r2SCAN+rVV10 run on a free-standing (011) film of 16 cation layers cut from monoclinic (P21/c) ZrO2, bare (remark: not checked against measurements; the k-mesh can miss a band edge) finished: electron affinity (from the bulk band edge, mean of both faces) = 2.14 eV
HSE06 on r2SCAN+rVV10 geometries run on free-standing (100) slab of nonpolar orthorhombic (Pbcn) HfO2 with 6 cation layers, orientation given for a 4.9 × 5.7 × 5.2 Å bulk cell, top and bottom each with 1 × (O exchanged for 2 F) per 30 Å² (remark: not checked against measurements; the k-mesh can miss a band edge) finished: electron affinity (from the bulk band edge, mean of both faces) = 3.17 eV
HSE06 on r2SCAN+rVV10 geometries run on free-standing (101) slab of nonpolar orthorhombic (Pbcn) Hf0.5Zr0.5O2 with 7 cation layers, pristine surface, alternating planes of hafnium and zirconium, indexed using lattice parameters 4.9, 5.7 and 5.2 Å (remark: not checked against measurements; the k-mesh can miss a band edge) finished: electron affinity (from the bulk band edge, mean of both faces) = 1.57 eV